Simulation summary

Sc₂(CN₂)₃ (space group R-3c) by r²SCAN → calculated density 2.35 g/cm^3, energy above the convex hull of competing phases -67 meV/atom, cohesive energy 6.28 eV per atom
defect chalcopyrite HgGa2Se4 (space group I-4) by r²SCAN → calculated density 5.95 g/cm^3, energy above the convex hull of competing phases -31 meV/atom, cohesive energy 2.93 eV per atom [experimental value: density = 6.18 g/cm³ (defect chalcopyrite)]
Al₂SnO₅ (space group Cmcm) by r²SCAN → calculated density 4.79 g/cm^3, energy above the convex hull of competing phases 98 meV/atom, cohesive energy 5.75 eV per atom
Co₃Ga₃Ge (space group R-3m) by OFR2 → calculated density 8.48 g/cm^3, electronic DOS g(EF) 0.44 per eV per atom
FeNiSb4 (space group P2/m) by r²SCAN → calculated density 8.00 g/cm^3, energy above the convex hull of competing phases 41 meV/atom, cohesive energy 3.31 eV per atom, electronic DOS g(EF) 0.24 per eV per atom [experimental value: Fe0.5Ni0.5Sb2 (alloy, loellingite, Pnnm): density = 8.12 g/cm³]
Ti2Ge (space group P-62m) by r²SCAN → calculated density 5.74 g/cm^3, energy above the convex hull of competing phases -4 meV/atom, cohesive energy 5.09 eV per atom, electronic DOS g(EF) 0.54 per eV per atom
stishovite (SiO₂) (space group P4₂/mnm) by r²SCAN → calculated density 4.27 g/cm^3, energy above the convex hull of competing phases 143 meV/atom, cohesive energy 6.33 eV per atom [experimental value: density = 4.29 g/cm³ (stishovite (rutile structure), 298 K), cohesive energy = 1809.7 kJ/mol (stishovite, 298 K, enthalpy of atomisation from thermochemical data)]
Ba₃Br₄Cl₂ (space group P1) by r²SCAN+rVV10 → calculated density 4.67 g/cm^3, energy above the convex hull of competing phases 3 meV/atom, cohesive energy 4.43 eV per atom
ZrAl2Ge (space group I4/mmm) by OFR2 → calculated density 5.27 g/cm^3, electronic DOS g(EF) 0.42 per eV per atom
rock salt LaS by r²SCAN+rVV10 → calculated density 5.62 g/cm^3, cohesive energy 6.10 eV per atom, electronic DOS g(EF) 0.575 per eV per atom [experimental value: density = 5.61 g/cm³ (cubic, 298 K), cohesive energy = 281.16 kcal/mol, or 6.0961 eV per atom]
bridgmanite (MgSiO₃) (space group Pnma) by r²SCAN+U → calculated density 4.10 g/cm^3, energy above the convex hull of competing phases 201 meV/atom [experimental value: density = 4.11 g/cm³ (bridgmanite)]
La₃Ni₁₃B₂ (space group P6/mmm) by r²SCAN → calculated density 8.36 g/cm^3, energy above the convex hull of competing phases 5 meV/atom, cohesive energy 5.03 eV per atom, electronic DOS g(EF) 0.47 per eV per atom
Er2Tc3Os (space group P63/mmc) by r²SCAN → calculated density 12.75 g/cm^3, energy above the convex hull of competing phases -27 meV/atom, electronic DOS g(EF) 1.02 per eV per atom
Cu₃PO₄ (space group P-3m1) by r²SCAN → calculated density 5.22 g/cm^3, energy above the convex hull of competing phases 98 meV/atom, cohesive energy 4.56 eV per atom
Tm11Ir4In9 (space group Cmmm) by r²SCAN → calculated density 10.89 g/cm^3, energy above the convex hull of competing phases -56 meV/atom, electronic DOS g(EF) 0.46 per eV per atom
VMn₂NiP₂ (space group Pmc2₁) by r²SCAN → calculated density 6.37 g/cm^3, energy above the convex hull of competing phases 16 meV/atom, cohesive energy 4.44 eV per atom, electronic DOS g(EF) 0.14 per eV per atom
Ba₂VSi₂O₈ (space group P4bm) by r²SCAN+U → calculated density 4.47 g/cm^3, energy above the convex hull of competing phases -11 meV/atom
CoGa₂O₄ (space group Fd-3m) by r²SCAN+U → calculated density 5.98 g/cm^3, energy above the convex hull of competing phases -50 meV/atom
SrTeO₃ (space group P2₁/m) by r²SCAN → calculated density 5.28 g/cm^3, energy above the convex hull of competing phases 32 meV/atom, cohesive energy 4.59 eV per atom [experimental value: SrTeO3 (phase not stated): density = 4.82 g/cm³]
MnFe₃Ge₈ (space group P4/mmm) by r²SCAN → calculated density 7.14 g/cm^3, energy above the convex hull of competing phases 177 meV/atom, cohesive energy 3.90 eV per atom, electronic DOS g(EF) 0.56 per eV per atom
cristobalite-type BPO₄ (space group I-4) by r²SCAN → calculated density 2.79 g/cm^3, energy above the convex hull of competing phases -185 meV/atom, cohesive energy 5.97 eV per atom [experimental value: density = 2.76 g/cm³ (high-cristobalite type, flotation)]
Ce₃Ni₆Ga₅ (space group Immm) by r²SCAN → calculated density 8.26 g/cm^3, energy above the convex hull of competing phases 10 meV/atom, cohesive energy 4.41 eV per atom, electronic DOS g(EF) 0.84 per eV per atom
NaYZn2F8 (space group I422) by r²SCAN → calculated density 4.45 g/cm^3, energy above the convex hull of competing phases 52 meV/atom, cohesive energy 4.51 eV per atom
CsCuO (space group I4/mmm) by r²SCAN → calculated density 4.80 g/cm^3, energy above the convex hull of competing phases -52 meV/atom, cohesive energy 3.54 eV per atom
ScTi₃N₄ (space group R-3m) by r²SCAN → calculated density 5.14 g/cm^3, energy above the convex hull of competing phases 3 meV/atom, cohesive energy 6.66 eV per atom, electronic DOS g(EF) 0.34 per eV per atom
BaPbMnS₄ (space group Fdd2) by r²SCAN+rVV10 → calculated density 4.55 g/cm^3, energy above the convex hull of competing phases 161 meV/atom, cohesive energy 4.13 eV per atom
Rb₂K₅O₂Br₃ (space group I4/mmm) by r²SCAN → calculated density 2.85 g/cm^3, energy above the convex hull of competing phases 0 meV/atom, cohesive energy 2.87 eV per atom
RbBS3 (space group P21/c) by r²SCAN → calculated density 2.67 g/cm^3, energy above the convex hull of competing phases -1 meV/atom, cohesive energy 4.00 eV per atom
YFe₄Si₂ (space group Pnnm), non-spin-polarized by r²SCAN → calculated density 6.75 g/cm^3, cohesive energy 4.68 eV per atom, electronic DOS g(EF) 1.436 per eV per atom
LiAlSi (space group F-43m) by r²SCAN → calculated density 1.99 g/cm^3, energy above the convex hull of competing phases -102 meV/atom, cohesive energy 3.54 eV per atom
Sb₂TeSe₂ (space group R-3m) by r²SCAN+rVV10 → calculated density 6.04 g/cm^3, cohesive energy 2.93 eV per atom
Fe₃Ir₁₃ (space group Amm2) by r²SCAN → calculated density 19.90 g/cm^3, energy above the convex hull of competing phases 29 meV/atom, cohesive energy 6.73 eV per atom, electronic DOS g(EF) 0.80 per eV per atom